Q: What does r²SCAN+rVV10 give for a C atom (in C4H10O2P; bonded to 2 H and 2 C; one of 2 alike) of reacted BuPO3H2 (split into C4H10O2P (on W) and OH (on W)) on bare (110)-oriented tungsten surface (adsorbed at a surface density of 0.67 × 10¹⁴ per cm²) (remark: other products may be lower)?
A: The shortest C-H bond distance is 1.10 Å, the maximum C–H bond length is 1.11 Å, the bond length d(C-C) is 1.52 Å and the perpendicular height above the outermost heavy atom of the adsorbate-free substrate is 3.5 Å.

Q: What does r²SCAN+rVV10 give for a C atom (in C4H13N2Si; bonded to 2 H, N and C; one of 2 alike) of the adsorbed product of the step N-SiH2(NEt2)* + NH2 → N-SiH(NH2)(NEt2)* + H (earlier: SiH2(NEt2)2 binds at N-H and loses NEt2 as HNEt2) on NH<sub>2</sub>/NH-terminated β-Si<sub>3</sub>N<sub>4</sub>(0001) with 6.0 NH<sub>2</sub> nm⁻² and 6.0 NH nm⁻² (adsorbed at a surface density of 0.67 × 10¹⁴ per cm²) (remark: the product may have lower forms)?
A: The shortest C-H bond distance is 1.09 Å, the maximum C–H bond length is 1.10 Å, the C-N bond distance is 1.46 Å, the bond length d(C-C) is 1.53 Å and the perpendicular height above the outermost heavy atom of the adsorbate-free substrate is 2.6 Å.

Q: What does r²SCAN+rVV10 give for a C atom (bonded to 3 H and N; one of 4 alike) of intact adsorbed W(NtBu)2(NMe2)2 on amorphous Al2O3 with 7.2 OH per nm² (coverage 0.45 per nm²) (remark: one small patch, and a learned potential made the glass; the surface is metastable, as it has a lower form; at best metastable, as a reacted form is lower)?
A: The shortest C-H bond distance is 1.09 Å, the maximum C–H bond length is 1.10 Å, the C-N bond distance is 1.46 Å and the perpendicular height above the outermost heavy atom of the adsorbate-free substrate is 0.3 Å.